At the GGA-PBEsol level, CoGe2 (space group Cmce) shows a maximum distance from Co to its first-shell neighbors of 2.514 Å. According to r²SCAN+D3(BJ), W₂Sn₂S₅Te₃ (space group P3m1) (+1% biaxial strain in the (0001) plane, other dimensions held) has a mean nearest-neighbour distance of 2.696 Å, a min. Te–1NN distance of 2.717 Å and a maximum distance from Te to its first-shell neighbors of 3.874 Å.